| Crystal | Space group | Method | Cell volume per atom [A^3/atom] |
|---|---|---|---|
| K2Al2As2O7 | P-3m1 | DFT-r2SCAN | 16.3 |
| triclinic Y5V2O12 | #2 | r2SCAN+U | 12.7 |
| kappa-Co3AlC | - | DFT-r2SCAN | 10.3 |
| HgCr2S4 | Fd-3m | DFT-r2SCAN | 19.5 |
| monoclinic Cu13Ga2 | #12 | DFT-r2SCAN | 11.8 |
| pyrite-type PdN2 | #205 | DFT-r2SCAN | 10.6 |
| trigonal MgZn2P2 | #164 | DFT-r2SCAN | 17.3 |
| Zr4AlC3 | P63/mmc | DFT-r2SCAN | 15.3 |
| monoclinic Cu2SiS3 | #9 | DFT-r2SCAN | 17.4 |
| monoclinic Sn5Se7 | #12 | r2SCAN+rVV10 | 26.7 |
| monoclinic GaV3O9 | #15 | DFT-r2SCAN | 15.0 |
| tetragonal DyCoGa5 | #123 | DFT-r2SCAN | 16.8 |
| rhombohedral ZnMn3O7 | #148 | DFT-r2SCAN | 10.6 |
| colquiriite-type LiCaVF6 | #163 | DFT-HSE06 | 12.6 |
| PbIn2O5 | Cmcm | r2SCAN+rVV10 | 14.9 |
| trigonal Zn3Te2S | #156 | r2SCAN+rVV10 | 25.2 |
| tetragonal YZr2N3 | #139 | DFT-r2SCAN | 12.8 |
| tetragonal PbCeV2O8 | #119 | r2SCAN+U+rVV10 | 14.4 |
| CdZn4Se4S | Imm2 | DFT-r2SCAN | 23.2 |
| LaRhGe | P21/c | DFT-r2SCAN | 21.9 |
| orthorhombic KTm2Cu3Se5 | #63 | r2SCAN+rVV10 | 21.6 |
| tetragonal VNi9Sn2 | #123 | DFT-r2SCAN | 12.0 |
| hexagonal NaPt6Ge4 | #187 | DFT-PBEsol | 16.2 |
| monoclinic Cu6CrO8 | #12 | r2SCAN+U | 10.1 |